Task: estimate the HSE06-D3(BJ)//r2SCAN+rVV10 result for the reaction O-InMe2* + NH3 → O-InMe(NH2)* + CH4 (co-reactant's ligand exchange; following O-H* + InMe3 → O-InMe2* + CH4; the grafted In is bonded to one O and one OH of the surface) on α-cristobalite SiO$_2$(101) with 4.9 single Si-OH groups per nm² (lateral cell area of 1.63 nm²) (remark: not checked against measurements).
Answer: adsorption energy before reaction (negative if bound) -0.88 eV, reaction energy (from the separated reactants to the separated products) -0.60 eV, reaction energy (from the separated reactants to the separated products, at the best site found) -0.64 eV, reaction energy (from the separated reactants to the adsorbed products, before desorption) -0.77 eV and desorption energy of the gaseous product 0.17 eV

Q: What does HSE06-D3(BJ)//r2SCAN+rVV10 with a ωB97M-V cluster correction give for the etch step (*Si)(*SiH)SiF2 + HF(g) → (*SiH)SiF3 + *SiH (HF breaking the Si-Si back bond; once the site has reacted with 1 HF) on H/Si(110) at a coverage of one H on every top-layer Si atom (1.25 nm² slab model) (remark: not checked against measurements)?
A: The adsorption energy before reaction (negative if bound) is -0.24 eV and the reaction energy (from the separated reactants to the product) is -2.03 eV.

Q: What does RPBE//r2SCAN+rVV10 give for the reaction BH3(g) → BH2* + H* (dissociative adsorption) at the two atoms of one dimer (bare Si and bare Si) on clean (001)-oriented Si$_{0.5}$Ge$_{0.5}$ surface with a 2×1 surface unit cell (lateral cell area of 2.46 nm²) (remark: not checked against measurements; one random arrangement of the alloy)?
A: The adsorption energy before reaction (negative if bound) is -1.59 eV and the reaction energy (from the separated reactants to the product) is -1.53 eV.